DFT results

compound & space group & functional & result \\
\hline
chromium tungsten fluoride (CrWF$_{6}$) & Fm$\bar{3}$m & r²SCAN+U & largest atomic moment 2.36 μB; magnetisation 0.00 T; lead of parallel spins over the best other order -102.2 meV per magnetic atom \\
rubidium copper titanium sulfide (Rb$_{2}$Cu$_{2}$TiS$_{4}$) & P4$_{2}$/mcm & r2SCAN & energy of formation -1.24 eV per atom \\
F$_{3}$FeNiO & C2/m & r2SCAN & energy of formation -2.14 eV per atom \\
H$_{2}$SeTh$_{2}$ & P$\bar{3}$m1 & r2SCAN & volume 18.8 Å³ per atom \\
W-Co compound W$_{4}$Co$_{3}$ & P6/mmm & r2SCAN & density 16.15 g/cm³; energy above competing phases 155 meV/atom; cohesive energy 6.42 eV/atom; states at Fermi level 0.82 per eV per atom \\
KNaTe5 & Cmcm & r²SCAN+rVV10 & volume 34.9 Å³ per atom \\
sodium thallium sulfide (NaTl$_{3}$S$_{4}$) & I422 & r2SCAN & volume 25.2 Å³ per atom \\
strontium lutetium gallium oxide (Sr$_{2}$LuGaO$_{5}$) & Ima2 & PET-MAD, harmonic (on a structure that the potential relaxed and DFT didn't) & lowest optical phonon at Γ (negative if imaginary) by a learned potential -100 cm⁻¹; highest phonon at Γ without the LO shift by a learned potential 747 cm⁻¹; lowest phonon among the waves that double the cell (negative if imaginary) by a learned potential -100 cm⁻¹; most imaginary phonon (negative, or 0 if there is none) by a learned potential -100 cm⁻¹; top of the phonon spectrum by a learned potential 749 cm⁻¹ \\
ferrous aluminate & I4$_{1}$/amd & r²SCAN+U & net moment 0.00 μB per atom \\
Mg$_{2}$SSe & R$\bar{3}$m & r²SCAN+rVV10 & computed band gap 2.64 eV \\
KAuBr2 & I4/mcm & r²SCAN+rVV10 & energy of formation -1.02 eV per atom \\
GdCl2 & P63/mmc & r²SCAN+rVV10 & net moment 0.00 μB per atom \\